Calculated properties

We ran PBEsol on vanadium at the Ti position (next to 4 Al and 8 Ti) in AlZn2Ti5 [I4/mmm, no. 139] (1 in 20) (remark: doubtful: it relaxed to a cell whose proportions differ from the given one's by over 8%) and found that its substitution energy is 0.33 eV.